With DFT-LDA, we obtain for Ca2TaO4 (Cmce) a formation energy per atom of -3.40 eV atom⁻¹. Calculations on SnGe3Te4 (Cm) with GGA-PBEsol yield a formation energy per atom of -0.14 eV atom⁻¹.